With r2SCAN with HSE06 band edges, we obtain for Ba on Ag's site in BaAg2PdF6 [C2/m] (in the growth that favours it most) (remark: further charges may be stable) a formation energy for EF in the middle of the band gap of 1.78 eV.

With r2SCAN with HSE06 band edges, we obtain for Hf incorporated on the Sc sublattice (Hf_Sc) in B-type Sc2O3 [C2/m] (4i site at (0.14, 0, 0.49), under the growth conditions most favorable for the defect) (remark: further charges may be stable) a formation energy for EF in the middle of the band gap of -1.46 eV.